DFT results

At the DFT (PBEsol) level, neutral antisite Ge on the Si sublattice in ordered Si0.125Ge0.875 (P-42m, No. 111) (32-atom supercell at -1.5% equibiaxial strain parallel to (001), Ge-rich growth conditions) (remark: doubtful: it includes the strain energy of another functional's geometry) shows a ΔE_f of 0.05 eV.
At the DFT (PBEsol) level, a neutral Sn interstitial in rock-salt SnSe (Fm-3m) (32-atom cell, Se-rich) shows a ΔE_f of 3.09 eV.
At the r2SCAN meta-GGA level, a neutral missing O atom in strontium tungstate (SrWO4) (C2/c, No. 15) (24 atoms per supercell, pure elements as reference) shows a ΔE_f of 5.68 eV.
According to DFT (PBE), a neutral B interstitial in antifluorite Mg2Ge (Fm-3m) (24-atom cell, Mg-rich) (remark: doubtful: it includes the strain energy of another functional's geometry) has a ΔE_f of 3.08 eV.
According to DFT-LDA, a neutral missing Tl atom (next to 1 Al, 9 Mg and 2 Tl) in Al6Tl6Mg17 (C2, No. 5) (29 atoms per supercell, pure elements as reference) has a ΔE_f of 0.35 eV.
According to r2SCAN+rVV10, a neutral missing Cd atom (site 1 of 4) in Zn2Cd4PtPd (Pmm2, No. 25) (32 atoms per supercell, pure elements as reference) (remark: doubtful: it includes the strain energy of another functional's geometry) has a ΔE_f of 1.12 eV.
According to r2SCAN meta-GGA, neutral antisite Si on the Zn sublattice in zinc metasilicate (ZnSiO3) (R32, No. 155) (40 atoms per supercell, pure elements as reference) (remark: doubtful: it includes the strain energy of another functional's geometry) has a ΔE_f of 2.30 eV.
According to DFT (PBE), a neutral Nb vacancy in NbWSe4 (P-6m2) (24-atom cell, from the pure elements) (remark: doubtful: it includes the strain energy of another functional's geometry) has a ΔE_f of 3.90 eV.